1. rhombohedral InAsO₃ (R3m, #160): PBEsol elastic stiffness coefficient c13 47.92 GPa, elastic stiffness coefficient c33 90.75 GPa, elastic stiffness coefficient c44 15.06 GPa, Poisson's ratio (Voigt–Reuss–Hill average) 0.373, longitudinal wave velocity of the polycrystalline aggregate 4.729 km/s, S-wave velocity of the polycrystalline material 2.126 km/s